Calculations on the (101) surface of Ti2ReGa5 (space group P4/mmm) with DFT-r2SCAN yield an electron work function of 4.12 eV.
Calculations on the monoclinic BaIrAs₂ (111̄) surface (space group C2/m, no. 12) with DFT-r2SCAN yield an electron work function of 3.65 eV.
Calculations on the tetragonal Pd₂AuAl (103) surface (space group P4/mmm, no. 123) with DFT-r2SCAN yield an electron work function of 4.83 eV.
With r²SCAN+rVV10, we obtain for the hexagonal Lu₃Zr₂Bi₃ (112̄2) surface (space group P6₃/mcm, no. 193) an electron work function of 3.51 eV.
Calculations on the tetragonal TaReC (110) surface (space group P4/nmm, no. 129) with DFT-r2SCAN yield an electron work function of 4.35 eV.
With DFT-r2SCAN, we obtain for the monoclinic Sc₅ZrC₄ (100) surface (space group C2/m, no. 12) an electron work function of 3.45 eV.
Calculations on the (001) surface of LaVC2 (space group Pnma) with DFT-r2SCAN yield an electron work function of 3.67 eV.
Calculations on the orthorhombic NbNiSi (001) surface (space group Pnma, no. 62) (non-spin-polarized) with DFT-r2SCAN yield an electron work function of 4.12 eV.